DFT results

We ran r2SCAN+rVV10 on H2 adsorbed on amorphous Al2O3 with 7.2 OH per nm², carrying the product of O-H* + CoCp(CO)2 → O-Co(CO)2* + CpH (1.11 nm² cell) (remark: one patch of a glass that a learned potential made; the slab has a lower form) and found that its shortest hydrogen–cobalt distance, from the molecule to the surface is 2.82 Å and its net molecular charge in the adsorbed state (Bader partitioning) is -0.01 e.